First-principles data

ordered Ba0.5Sr0.5TeS3 in R3 by DFT (r2SCAN) => formation energy per atom -0.99 eV per atom
Li2CaGa2 in I4/mmm by DFT (PBE) => crystal density 3.05 g/cm^3, signed distance to the hull of all other phases (positive above) 84 meV/atom, cohesive energy 2.36 eV per atom, DOS at the Fermi level 0.55 per eV per atom